Simulation summary

Task: estimate the perturbation theory (r2SCAN) result for MgCd2S3 [Cmc21].
Answer: ε$_{∞}$ (AMSET input) 4.7